Simulation summary

According to r²SCAN+rVV10, an O atom (bonded to 2 Si and Ti of the surface) of reacted SO2 (split into 2 × O (on Si and Ti) and S (on Si and Ti)) on clean C54-TiSi2(001) slab (adsorbate coverage of 0.64 per nm²) (remark: the thin slab distorts; the surface is metastable, as it has a lower form; other products may be lower) has a shortest O(adsorbate)–Si(surface) bond length of 1.78 Å, a maximum bond length r_max(O–Si_surf) of 1.79 Å, an O–Ti bond length to the surface of 2.16 Å and a height above the topmost non-hydrogen atom of the adsorbate-free surface of 0.8 Å.